Compound; Symmetry; System; Functional; Perpendicular strain ε_⊥ along the (0001) normal [%]
trigonal barium lanthanum zinc silicide BaLaZn2Si2; P-3m1, trigonal; +2% equibiaxial strain in (0001); r2SCAN; -1.250
trigonal zinc(II) sulfide; P3m1, trigonal; +2.4% equibiaxial strain in (0001); r2SCAN; -1.407
rhombohedral cadmium mercury zinc sulfide Cd2Hg2ZnS5; R3m, rhombohedral; +1.5% equibiaxial strain in (0001); HSE06; -1.198
hexagonal titanium disulphide; P63mc, hexagonal; +1.6% equibiaxial strain in (0001); r2SCAN+D3(BJ); -0.770